Calculated properties

Formula  Symmetry  System  Functional  Remark  Result
K2Li2SeTe  P4mm  -  PET-MAD-S 1.6 (machine-learned potential)  -  elastic constant C44 12.39 GPa; Poisson's ratio (Hill average) 0.239; longitudinal speed of sound in a polycrystal 3.746 km/s; transverse speed of sound in a polycrystal 2.192 km/s; elastic Debye temperature 241.1 K
GaB₃As₃P  P3m1  -  DFT-r2SCAN  -  density 4.902 g/cm³; mean distance to the nearest neighbour 2.089 Å; lattice constant a 3.460 Å; lattice constant c 11.69 Å; mean distance from the P site to its 4 nearest neighbours 2.065 Å
NbFe₂In  Fm3̄m  (110)-plane biaxial strain: +1%  OFR2  -  density of states within about 0.2 eV of the Fermi level 0.255 states/eV per atom; mean Fermi velocity 1.377 10⁵ m/s; energy relative to the unstrained cell 3.062 meV/atom; mean in-plane stress, positive in tension 3.720 GPa
BaB₂GeO₆  R3̄  -  DFT-r2SCAN  -  mean electron effective mass 1.20 m_e
Hf₂Si₃C₅  Imm2  -  DFT-r2SCAN  -  formation energy -0.25 eV/atom
SnBi₃  Pmm2  -  WC  -  calculated band gap 0.00 eV
boron phosphide (BP)  P6̄m2  -2% uniaxial strain parallel to [11̄00]  DFT (LDA)  -  energy relative to the unstrained cell 7.594 meV/atom; uniaxial stress, positive in tension -7.876 GPa
dicesium hexachloroplutonate (Cs₂PuCl₆)  P3̄m1  (112̄0)-plane biaxial strain: +2.4%  DFT-PBEsol  without LO-TO splitting  highest zone-center phonon frequency 287 cm-1